Calculated properties

DFT-PBE predicts that Al substituting for Pb in Ge2PbC3 (P3m1) (1 in 4) has a density of states within about 0.4 eV of the Fermi energy of 0.215 states/eV per atom. PBE0@PBE gives β-Y₂Si₂O₇ a computed band gap Eg of 7.36 eV. PET-OMat-S (machine-learned potential) predicts that the (112̄0) face of Ca₃S₂Se (P6̄m2, no. 187) (6.0 Å film) has a surface energy γ of 0.77 J m-2. hybrid DFT (HSE06) gives ordered Hf₀.₅Zr₀.₅SiO₄ (I4̄m2, no. 119) a computed band gap Eg of 6.47 eV. DFT-PBEsol gives a Cu-on-Fe substitution (CuFe) in NaFe₄Sb₁₂ skutterudite (1 in 8) a unit-cell edge length a of 9.086 Å, an average distance from the dopant site to its 6 nearest neighbors of 2.624 Å and a per-atom volume change ΔV/V0 of 0.400 %. DFT-PBEsol predicts that a N-on-S substitution (NS) (next to 2 Nb and 1 Ti) in TiNbS₄ (Cmmm, no. 65) (1 in 16) has a unit-cell edge length a of 8.262 Å, a unit-cell edge length b of 8.341 Å, a lattice parameter c of 3.317 Å, an average distance from the dopant site to its 3 nearest neighbors of 1.991 Å and a per-atom volume change ΔV/V0 of -1.668 %. PET-MAD-S 1.6 (machine-learned potential) gives CrSi2-type TaGe₂ a bulk modulus B of 140 GPa. DFT-PBEsol predicts that a thin film exposing the (001) face of LiBr (about 14 Å thick, with Cu for the outermost Li) has an E_vac − E_CBM of 4.11 eV. HSE06@PBE gives alpha-CsCl a computed Eg^dir of 6.649 eV. In experiments on it, the band gap is 8.4 eV (approximate, exciton absorption not clearly separated, optical absorption). EAM (force field) predicts that W₅Mo₂ (C2/m, no. 12) has a Voigt–Reuss–Hill shear modulus of 147.9 GPa, a modulus of elasticity (Hill average) of 380.0 GPa, a Poisson's ratio (Voigt–Reuss–Hill average) of 0.285, a speed of sound (longitudinal, polycrystalline) of 5.441 km/s, a vt (polycrystal) of 2.985 km/s and a θD from elastic constants of 394.2 K. PBE+D3 gives alpha-Ga₂O₃ a computed Eg^dir of 2.938 eV. Experiment gives Ga2O3 (R-3c) a smallest direct gap of 5.3 eV (α (corundum)). DFT-PBEsol gives the (112̄0) face of wurtzite HgTe (9.2 Å film) a surface energy γ of 0.15 J m-2. DFT-PBEsol gives the (112̄0) face of ordered Ga₀.₅Al₀.₅BN₂ (P3m1, no. 156) (4.3 Å film) a surface energy γ of 1.38 J m-2. LAK gives defect chalcopyrite CdAl2S4 (I-4) (remark: doubtful: it includes the strain energy of another functional's geometry) a formation energy of -1.22 eV/atom. PBE+D3(BJ) gives ordered In₀.₂₅Ga₀.₇₅Se₀.₅S₀.₅ (P3m1, no. 156) a volume per atom of 24.2 Å³/atom. PW91 predicts that a sheet of Al2BN3 has an E_vac − E_CBM of 2.14 eV.